DFT results

When S_O–Si_Hf in monoclinic HfO₂ (+1 charge state, spin-1/2, at the O site with 4 Hf neighbors at an average distance of 2.20 Å, near-C1 symmetry) is calculated with r2SCAN on HSE06 geometries (remark: this charge is never the stable one), the net spin magnetization summed over all Hf sites is 0.03 electrons, the net spin magnetization summed over all O sites is 0.50 electrons, the net spin magnetization summed over all S sites is 0.47 electrons and the net spin magnetization summed over all Si sites is -0.01 electrons.